Formula  Symmetry  Theory  Remark  Mixing energy relative to Ba3SnO and Ba3GeO in the Pm-3m structure [meV/atom]
ordered Ba3Sn0.5Ge0.5O  Fm-3m, no. 225  DFT-PBEsol  doubtful: the cell and its end members may not have kept one structure  2.119